DFT results

- Σ5(310) grain boundary in Cu with C in hole 3 and its roomy atom taken out and its tight atom taken out: PET-MAD (a learned potential) ΔE$_{seg}$ per defect -0.912 eV, interfacial energy of the grain boundary 0.658 J m-2, grain boundary excess volume 0.389 Å
- O$_{2}$/W(110) with 3/8 ML coadsorbed oxygen (beside the pair): the mean of r²SCAN and BEEF-vdW E$_{a}$ for O$_{2}$ dissociation 0.00 eV, dissociative ΔE$_{ads}$ of O$_{2}$ -7.29 eV, surface work function φ prior to O$_{2}$ adsorption 5.12 eV
- As-doped a-Ti$_{0.33}$Si$_{0.67}$/Si contact (sample 2, dopant on Si site 1 in plane 1, with 4 Si neighbors): r²SCAN (our DFT code, unrelaxed) segregation energy relative to the bulk -0.598 eV, electron Schottky barrier shift Δφ$_{Bn}$ -0.233 eV
- H$_{3}$Si–PH$_{2}$ bond insertion by AlH: CCSD(T) at the basis limit binding energy E$_{b}$ of the complex 27.24 kJ mol⁻¹, activation barrier for insertion 41.86 kJ mol⁻¹, energy of reaction -144.78 kJ mol⁻¹
- C at void site 2 (no neighbors) in the film of an a-Ti$_{0.33}$Si$_{0.67}$/Si contact (sample 3): r²SCAN (VASP, relaxed) segregation energy relative to the bulk -0.691 eV, electron Schottky barrier shift Δφ$_{Bn}$ -0.0494 eV, volume change on adding the dopant 1.92 Å³
- O2 on a monolayer of Pt on Ag(111), with oxygen at 1/2 ML: PET-MAD (a learned potential) E$_{a}$ for O$_{2}$ dissociation 0.50 eV, dissociative ΔE$_{ads}$ of O$_{2}$ -0.91 eV
- oxygen on Zr(0001) at -1.3% strain: HSE06 (our DFT code) O adatom adsorption energy (1/4 ML) -6.13 eV, adsorption energy E$_{ads}$ of the O added between 1/4 and 1/2 ML -6.02 eV, differential E$_{ad}$ of O (θ from 1/2 to 1 ML) -5.32 eV, change in work function at a coverage of 1/4 monolayer -0.19 eV
- H$_{3}$Si–SnH$_{3}$ bond insertion by AlF: CCSD(T) at the basis limit activation barrier for insertion 102.12 kJ mol⁻¹, energy of reaction -66.81 kJ mol⁻¹
- C migration along the NH–Si⁴⁺–O path (NH replacing O) at the Si(001)/SiO$_{2}$ interface under -3.0% strain (model A, around site 4, Si–O–Si angles of 126° and 162°): PET-MAD (a learned potential) E$_{final}$ − E$_{initial}$ for the jump 0.995 eV, hopping barrier 3.50 eV
- wide sample 4 of an amorphous Ti$_{0.50}$(Si,Ge)0.50 contact to Si$_{0.5}$Ge$_{0.5}$ with Ga inserted in a void within the film (site 1, next to 4 Ti, 2 Ge and 2 Si): PET-MAD (a learned potential, unrelaxed) segregation energy relative to the bulk 1.45 eV
- nitrogen diffusion via the Si²⁺-B-Si⁴⁺ path with boron replacing oxygen at the Si(001)/SiO$_{2}$ interface strained by +5.0% (model B, across site 32, Si-O-Si bond angle of 168°): PET-MAD (a learned potential) E$_{final}$ − E$_{initial}$ for the jump -0.325 eV, hopping barrier 2.78 eV
- 2-fold supercell of the (10-11) grain boundary in ruthenium with sulfur replacing the host atom at the compact site: r²SCAN (our DFT code, on a learned potential's structure) area-specific resistance (ASR) 0.6509 fΩ m²
- H$_{3}$Ge–Cl bond activation via Ga(PH$_{2}$) insertion: ωB97M-V (Psi4, basis: jun-cc-pV(Q+d)Z) binding energy E$_{b}$ of the complex 21.64 kJ mol⁻¹, activation barrier for insertion 45.33 kJ mol⁻¹, energy of reaction -130.72 kJ mol⁻¹
- Σ5(210) grain boundary in Cu with its roomy atom taken out and its tight atom taken out, in a 3-fold cell: PET-MAD (a learned potential) ΔE$_{seg}$ per defect -0.977 eV, interfacial energy of the grain boundary 1.13 J m-2, grain boundary excess volume 0.298 Å
- Si hop along Si⁰–Si³⁺–O at a rough SiO$_{2}$/Si(001) interface (entry 25, d(Si–Si) = 2.37 Å, ∠Si–O–Si = 141°): hybrid DFT (HSE06) formation energy (reference: atom in c-Si) 3.50 eV, E$_{final}$ − E$_{initial}$ for the jump 0.0427 eV, hopping barrier 1.55 eV
- O hopping along Si²⁺-NH(for O)-Si⁴⁺ at a Si(001)/SiO2 interface, model B (across 20: Si-O-Si 149°) with charge +1: PET-MAD (a learned potential) E$_{f}$ (relative to the atom in c-Si and the same-charge host) 3.35 eV, hopping barrier 0.807 eV
- W Σ3(112) with substitutional S at one expanded GB site in a cell of 4 times the boundary area: LDA (SIESTA, on a learned potential's structure, single-ζ) area-specific resistance (ASR) 1.176 fΩ m²
- sample 14 of the Si/amorphous Ti$_{0.50}$Si$_{0.50}$ junction with Si replaced by Sn at site 3 of the film (neighbour shell of 7 Ti and 3 Si): DFT (r2SCAN) volume change on adding the dopant 6.71 Å³, residual energy (dopant removed) 0.00037 eV, magnitude of the residual volume change after removing the dopant 0.30 Å³
- Sb jump along Si(0)-Si(+1)-O (entry 40, Si-Si distance 2.33 Å, Si-O-Si angle 140°) in model A of the Si(111)-SiO$_{2}$ interface: PET-MAD (a learned potential) formation energy (reference: atom in c-Si) 3.04 eV, E$_{final}$ − E$_{initial}$ for the jump -0.500 eV
- substitutional B on Si site 3 (4 Si neighbours) in plane 3 of the a-Ti$_{0.50}$(Si,Ge)0.50/Si$_{0.5}$Ge$_{0.5}$ interface (wide sample 6): HSE06 + spin-orbit coupling segregation energy relative to the bulk -0.294 eV, electron Schottky barrier shift Δφ$_{Bn}$ 0.281 eV
- Al in a void on the film side of the a-Ti$_{0.50}$(Si,Ge)0.50/Si$_{0.5}$Ge$_{0.5}$ interface (sample 11, site 1, coordinated by 1 Ti, 2 Ge and 1 Si): a tunnelling model on r²SCAN (VASP, relaxed) log₁₀ of the contact resistance-area product in Ω·cm² -9.07
- C hopping along C(for Si³⁺)-C(for O)-C(for Si⁴⁺) at a Si(111)/SiO2 interface, model A (across 33: Si-O-Si 149°): PET-MAD (a learned potential) E$_{final}$ − E$_{initial}$ for the jump -0.0723 eV, hopping barrier 2.47 eV
- Cu Σ3(110) twist GB + S_Cu (large-volume site): r²SCAN (our DFT code, on a learned potential's structure, coarse mesh) ΔE$_{seg}$ per defect -0.769 eV
- N migration along O-Si⁴⁺-O at the Si(110)/SiO$_{2}$ interface under +2.4% strain (model C, around site 28, Si-O-Si angles 142° and 130°): HSE06 (VASP, on relaxed structures, arrangements: 3) formation energy (reference: atom in c-Si) 3.27 eV, E$_{final}$ − E$_{initial}$ for the jump -0.313 eV
- Σ5 (100) twist boundary in iridium with chlorine segregated to the large-volume substitutional site: PET-MAD (a learned potential) ΔE$_{seg}$ per defect -1.31 eV, interfacial energy of the grain boundary 0.574 J m-2, grain boundary excess volume 0.737 Å
- O$_{2}$ on the nickel (111) surface at an oxygen coverage of 3/8 monolayer (oxygen placed away from the pair): PET-MAD (a learned potential) E$_{a}$ for O$_{2}$ dissociation 0.00 eV, dissociative ΔE$_{ads}$ of O$_{2}$ -4.06 eV
- sample 1 of the Si/amorphous Ti$_{0.62}$Si$_{0.38}$ junction with Si replaced by Al at site 5 of the film (neighbour shell of 6 Ti and 2 Si): a tunnelling model on HSE06 + spin-orbit coupling log₁₀ of the contact resistance-area product in Ω·cm² -8.56
- variant 2 of the Ru (10-14) GB: r²SCAN (VASP, on a learned potential's structure, mesh ang: 32) interfacial energy of the grain boundary 1.91 J m-2
- Rh Σ9(221) grain boundary: LDA (SIESTA, unrelaxed, basis: double-ζ polarised, mesh ang: 28, transmission mesh ang: 130) area-specific resistance (ASR) 0.4 fΩ m²
- sample 1 of the Ge/amorphous Ti$_{0.50}$Ge$_{0.50}$ junction with Ge replaced by Se at site 2 of the film (neighbour shell of 3 Ti and 2 Ge): r²SCAN (VASP, relaxed) segregation energy relative to the bulk -2.73 eV, electron Schottky barrier shift Δφ$_{Bn}$ -0.0633 eV, volume change on adding the dopant 0.266 Å³
- Se substituting for Ge in atomic layer 1 (site 6, coordinated by 3 Ti, 3 Ge and 2 Si) in wide sample 3 of the interface between Si$_{0.5}$Ge$_{0.5}$ and amorphous Ti$_{0.50}$(Si,Ge)0.50: a tunnelling model on r²SCAN (VASP, unrelaxed) log₁₀ of the contact resistance-area product in Ω·cm² -9.14
- a Σ9(114) grain boundary in Co, second form, with F in hole 1 and C in hole 3: PET-OMATPES (a learned potential) ΔE$_{seg}$ per defect -1.02 eV, interfacial energy of the grain boundary -0.0480 J m-2, grain boundary excess volume 0.572 Å